First-principles data

formula	case	functional	result
O-modified TiN(100) (5.6 O nm⁻² added to the bare surface)	recoil ejection of O from the surface, kick along the outward normal to the O atom, which has 2 O-Ti bonds to the surface and is outermost, 0.71 nm² cell at 0 K, one trajectory after a recoil of 9.942 eV	r2SCAN molecular dynamics	force on O at 5.08 fs (positive back toward the surface) 6.00 eV/Å; force on O at 11.17 fs (positive back toward the surface) 5.95 eV/Å; force on O at 17.88 fs (positive back toward the surface) 2.38 eV/Å; force on O at 27.99 fs (positive back toward the surface) 1.55 eV/Å; force on O at 40.73 fs (positive back toward the surface) 0.90 eV/Å; force on O at 53.53 fs (positive back toward the surface) 0.40 eV/Å
α-quartz SiO2(0001) with 9.7 geminal silanols per nm²	recoil ejection of O from the surface, kick along the outward normal to the O atom, which has 2 O-Si bonds to the surface and lies 1.51 Å below the highest atom, 1.44 nm² cell at 0 K, one trajectory after a recoil of 12.93 eV	r2SCAN molecular dynamics	force on O at 4.45 fs (positive back toward the surface) 6.08 eV/Å; force on O at 9.51 fs (positive back toward the surface) 6.33 eV/Å; force on O at 15.72 fs (positive back toward the surface) 4.20 eV/Å; force on O at 22.21 fs (positive back toward the surface) 2.02 eV/Å; force on O at 31.15 fs (positive back toward the surface) 1.92 eV/Å; force on O at 43.15 fs (positive back toward the surface) 1.40 eV/Å